Computed values

GaSn₂Bi in R3m, no. 160 by r²SCAN+rVV10 -> interband part of Im ε(ω) at a photon energy of 3 eV 11, interband part of Im ε(ω) at a photon energy of 5 eV 3.1
GaHf2Te4 in C2/m by r²SCAN+rVV10 -> interband part of Im ε(ω) at a photon energy of 3 eV 7.2, interband part of Im ε(ω) at a photon energy of 5 eV 12
Mg₄ZnIn₇ in P3̄m1, no. 164 by r²SCAN -> interband part of Im ε(ω) at a photon energy of 0.5 eV 143, interband part of Im ε(ω) at a photon energy of 0.75 eV 79, interband part of Im ε(ω) at a photon energy of 1 eV 58, interband part of Im ε(ω) at a photon energy of 1.25 eV 64, interband part of Im ε(ω) at a photon energy of 1.5 eV 42, interband part of Im ε(ω) at a photon energy of 2 eV 23
Fe₂Co₂Pt₃ in Cmmm, no. 65 by r²SCAN -> interband part of Im ε(ω) at a photon energy of 0.5 eV 42, interband part of Im ε(ω) at a photon energy of 0.75 eV 42, interband part of Im ε(ω) at a photon energy of 1 eV 42, interband part of Im ε(ω) at a photon energy of 1.25 eV 40, interband part of Im ε(ω) at a photon energy of 1.5 eV 35, interband part of Im ε(ω) at a photon energy of 2 eV 30
BaNiAl in P2₁3, no. 198 by r²SCAN -> interband part of Im ε(ω) at a photon energy of 0.5 eV 32, interband part of Im ε(ω) at a photon energy of 0.75 eV 17, interband part of Im ε(ω) at a photon energy of 1 eV 12, interband part of Im ε(ω) at a photon energy of 1.25 eV 21, interband part of Im ε(ω) at a photon energy of 1.5 eV 24, interband part of Im ε(ω) at a photon energy of 2 eV 19
HfTi₅N₆ in C2/m, no. 12 by r²SCAN -> interband part of Im ε(ω) at a photon energy of 0.5 eV 62, interband part of Im ε(ω) at a photon energy of 0.75 eV 15, interband part of Im ε(ω) at a photon energy of 1 eV 6.9, interband part of Im ε(ω) at a photon energy of 1.25 eV 4.3, interband part of Im ε(ω) at a photon energy of 1.5 eV 2.8, interband part of Im ε(ω) at a photon energy of 2 eV 1.8
Pt₅GaSn in P4/mmm, no. 123 by r²SCAN -> interband part of Im ε(ω) at a photon energy of 3 eV 14, interband part of Im ε(ω) at a photon energy of 5 eV 6.9
Ba3Au4Zn7 in C2/m by r²SCAN -> interband part of Im ε(ω) at a photon energy of 0.5 eV 87, interband part of Im ε(ω) at a photon energy of 0.75 eV 57, interband part of Im ε(ω) at a photon energy of 1 eV 38, interband part of Im ε(ω) at a photon energy of 1.25 eV 28, interband part of Im ε(ω) at a photon energy of 1.5 eV 22, interband part of Im ε(ω) at a photon energy of 2 eV 16
SrCaNi₂P₂ in P3̄m1, no. 164 by r²SCAN -> interband part of Im ε(ω) at a photon energy of 3 eV 4.8, interband part of Im ε(ω) at a photon energy of 5 eV 5.8
La2Sc4Sn3O2 in I4/mmm by r²SCAN -> interband part of Im ε(ω) at a photon energy of 3 eV 12, interband part of Im ε(ω) at a photon energy of 5 eV 7.8
NiPS in P213 by r²SCAN -> interband part of Im ε(ω) at a photon energy of 0.5 eV 50, interband part of Im ε(ω) at a photon energy of 0.75 eV 37, interband part of Im ε(ω) at a photon energy of 1 eV 24, interband part of Im ε(ω) at a photon energy of 1.25 eV 18, interband part of Im ε(ω) at a photon energy of 1.5 eV 10, interband part of Im ε(ω) at a photon energy of 2 eV 12
InHf₃N₂ in P6₃/mmc, no. 194 by r²SCAN -> interband part of Im ε(ω) at a photon energy of 3 eV 13, interband part of Im ε(ω) at a photon energy of 5 eV 6.1
Ru₂Ir in Cm, no. 8 by r²SCAN -> interband part of Im ε(ω) at a photon energy of 3 eV 32, interband part of Im ε(ω) at a photon energy of 5 eV 9.0
W₄MoCr₅ in P4/mmm, no. 123 by r²SCAN -> interband part of Im ε(ω) at a photon energy of 0.5 eV 30, interband part of Im ε(ω) at a photon energy of 0.75 eV 50, interband part of Im ε(ω) at a photon energy of 1 eV 56, interband part of Im ε(ω) at a photon energy of 1.25 eV 55, interband part of Im ε(ω) at a photon energy of 1.5 eV 36, interband part of Im ε(ω) at a photon energy of 2 eV 31
TiRh₅In₄ in P4/mmm, no. 123 by r²SCAN -> interband part of Im ε(ω) at a photon energy of 0.5 eV 50, interband part of Im ε(ω) at a photon energy of 0.75 eV 45, interband part of Im ε(ω) at a photon energy of 1 eV 30, interband part of Im ε(ω) at a photon energy of 1.25 eV 23, interband part of Im ε(ω) at a photon energy of 1.5 eV 19, interband part of Im ε(ω) at a photon energy of 2 eV 17
IrAuZn in P4/nmm, no. 129 by r²SCAN -> interband part of Im ε(ω) at a photon energy of 3 eV 15, interband part of Im ε(ω) at a photon energy of 5 eV 7.0
NbNi₄Ag in F4̄3m, no. 216 by r²SCAN -> interband part of Im ε(ω) at a photon energy of 0.5 eV 106, interband part of Im ε(ω) at a photon energy of 0.75 eV 95, interband part of Im ε(ω) at a photon energy of 1 eV 50, interband part of Im ε(ω) at a photon energy of 1.25 eV 53, interband part of Im ε(ω) at a photon energy of 1.5 eV 41, interband part of Im ε(ω) at a photon energy of 2 eV 22
ScNiZnIn in F4̄3m, no. 216 by r²SCAN -> interband part of Im ε(ω) at a photon energy of 3 eV 16, interband part of Im ε(ω) at a photon energy of 5 eV 7.6
TiNbTe₄ in P2/m, no. 10 by r²SCAN+rVV10 -> interband part of Im ε(ω) at a photon energy of 3 eV 9.0, interband part of Im ε(ω) at a photon energy of 5 eV 7.5
SrMg₂ZnIn₄ in R3̄m, no. 166 by r²SCAN -> interband part of Im ε(ω) at a photon energy of 0.5 eV 119, interband part of Im ε(ω) at a photon energy of 0.75 eV 118, interband part of Im ε(ω) at a photon energy of 1 eV 75, interband part of Im ε(ω) at a photon energy of 1.25 eV 43, interband part of Im ε(ω) at a photon energy of 1.5 eV 36, interband part of Im ε(ω) at a photon energy of 2 eV 24
Zn₄Ga in R3̄m, no. 166 by r²SCAN -> interband part of Im ε(ω) at a photon energy of 3 eV 11, interband part of Im ε(ω) at a photon energy of 5 eV 1.6
Y₆Se₃S₂ in R3̄m, no. 166 by r²SCAN+rVV10 -> interband part of Im ε(ω) at a photon energy of 3 eV 3.1, interband part of Im ε(ω) at a photon energy of 5 eV 5.4
Pd₇Cu₂Au₃ in Fmmm, no. 69 by r²SCAN -> interband part of Im ε(ω) at a photon energy of 0.5 eV 71, interband part of Im ε(ω) at a photon energy of 0.75 eV 44, interband part of Im ε(ω) at a photon energy of 1 eV 34, interband part of Im ε(ω) at a photon energy of 1.25 eV 28, interband part of Im ε(ω) at a photon energy of 1.5 eV 23, interband part of Im ε(ω) at a photon energy of 2 eV 16
Hf₂TiIn in P4/mmm, no. 123 by r²SCAN -> interband part of Im ε(ω) at a photon energy of 0.5 eV 72, interband part of Im ε(ω) at a photon energy of 0.75 eV 64, interband part of Im ε(ω) at a photon energy of 1 eV 49, interband part of Im ε(ω) at a photon energy of 1.25 eV 33, interband part of Im ε(ω) at a photon energy of 1.5 eV 26, interband part of Im ε(ω) at a photon energy of 2 eV 24
Y₂Rh₄ZnGe₃ in P4̄m2, no. 115 by r²SCAN -> interband part of Im ε(ω) at a photon energy of 3 eV 10, interband part of Im ε(ω) at a photon energy of 5 eV 6.9
LiPdPt₆ in Fm3̄m, no. 225 by r²SCAN -> interband part of Im ε(ω) at a photon energy of 0.5 eV 145, interband part of Im ε(ω) at a photon energy of 0.75 eV 71, interband part of Im ε(ω) at a photon energy of 1 eV 51, interband part of Im ε(ω) at a photon energy of 1.25 eV 39, interband part of Im ε(ω) at a photon energy of 1.5 eV 30, interband part of Im ε(ω) at a photon energy of 2 eV 20
La₂AgZn₂ in C2/m, no. 12 by r²SCAN -> interband part of Im ε(ω) at a photon energy of 0.5 eV 90, interband part of Im ε(ω) at a photon energy of 0.75 eV 64, interband part of Im ε(ω) at a photon energy of 1 eV 45, interband part of Im ε(ω) at a photon energy of 1.25 eV 34, interband part of Im ε(ω) at a photon energy of 1.5 eV 26, interband part of Im ε(ω) at a photon energy of 2 eV 17
Sr₂PtAgN in P4/mmm, no. 123 by r²SCAN -> interband part of Im ε(ω) at a photon energy of 3 eV 7.5, interband part of Im ε(ω) at a photon energy of 5 eV 2.7
LaCoNiSi₂ in I4̄m2, no. 119 by r²SCAN -> interband part of Im ε(ω) at a photon energy of 3 eV 12, interband part of Im ε(ω) at a photon energy of 5 eV 9.2
TiTaMo in Cmcm, no. 63 by r²SCAN -> interband part of Im ε(ω) at a photon energy of 3 eV 17, interband part of Im ε(ω) at a photon energy of 5 eV 16
NbMn₄Fe in F4̄3m, no. 216 by r²SCAN -> interband part of Im ε(ω) at a photon energy of 0.5 eV 87, interband part of Im ε(ω) at a photon energy of 0.75 eV 55, interband part of Im ε(ω) at a photon energy of 1 eV 53, interband part of Im ε(ω) at a photon energy of 1.25 eV 50, interband part of Im ε(ω) at a photon energy of 1.5 eV 42, interband part of Im ε(ω) at a photon energy of 2 eV 33
LaAu₂InSn in P4/nmm, no. 129 by r²SCAN -> interband part of Im ε(ω) at a photon energy of 0.5 eV 50, interband part of Im ε(ω) at a photon energy of 0.75 eV 34, interband part of Im ε(ω) at a photon energy of 1 eV 21, interband part of Im ε(ω) at a photon energy of 1.25 eV 16, interband part of Im ε(ω) at a photon energy of 1.5 eV 18, interband part of Im ε(ω) at a photon energy of 2 eV 19